intermetallic Ag₃Pd (I4/mmm), lattice parameters set to Ag₃Cu values by PET-OMat-S (machine-learned potential) → min. optical phonon freq. at Γ (imag. as negative) 123.6 1/cm
mercury tin arsenide HgSnAs₂ (I4̄2d) by DFT (r2SCAN) → min. optical phonon freq. at Γ (imag. as negative) 21.72 1/cm
Ti3Mn2Fe (P4/mmm), -3% biaxial strain in the (001) plane by DFT (r2SCAN) (remark: doubtful) → min. optical phonon freq. at Γ (imag. as negative) 79.01 1/cm
La2SbO2 (I4/mmm) by DFT (r2SCAN) → min. optical phonon freq. at Γ (imag. as negative) 71.01 1/cm
intermetallic Ti₃Mo₃Al₂ (Pmm2) by DFT-PBEsol → min. optical phonon freq. at Γ (imag. as negative) 92.02 1/cm
MgNiTh2N4 (Pmm2) by DFT (r2SCAN) → min. optical phonon freq. at Γ (imag. as negative) 60.16 1/cm
scandium indium boride Sc₃InB₄ (Pmmm) by MACE-MPA-0 (machine-learned potential) (remark: doubtful: it relaxed to a cell whose proportions differ from the given one's by over 8%) → min. optical phonon freq. at Γ (imag. as negative) 104.8 1/cm
tin hafnium oxide Sn₃HfO₈ (P4̄m2), under 2.5 GPa pressure by hybrid DFT (HSE06) → min. optical phonon freq. at Γ (imag. as negative) 46.08 1/cm
RhNiCu6 (P4/mmm) by PET-OMat-S (machine-learned potential) → min. optical phonon freq. at Γ (imag. as negative) 116.1 1/cm
Ga₂Al₂BN₅ (Imm2) by hybrid DFT (HSE06) → min. optical phonon freq. at Γ (imag. as negative) 127.2 1/cm
intermetallic LaPdGa (P6̄m2) by hybrid DFT (HSE06) → min. optical phonon freq. at Γ (imag. as negative) 99.14 1/cm
hafnium niobium nitride HfNb₂N (P4/nmm) by DFT-PBEsol → min. optical phonon freq. at Γ (imag. as negative) 71.15 1/cm
Cu₂HgSnSe₂Te₂ (Fmm2), +0.5% [010] uniaxial strain by SevenNet-0 (machine-learned potential) → min. optical phonon freq. at Γ (imag. as negative) 30.19 1/cm
cobalt aluminum silicide CoAlSi (P2₁/m) by DFT (r2SCAN) → min. optical phonon freq. at Γ (imag. as negative) 193.6 1/cm
MgGaTlSe2Te2 (C2) by DFT (r2SCAN) → min. optical phonon freq. at Γ (imag. as negative) 50.75 1/cm
Ba₄SbTe₂Cl (I4/mmm) by SevenNet-l3i5 (machine-learned potential) → min. optical phonon freq. at Γ (imag. as negative) -68.45 1/cm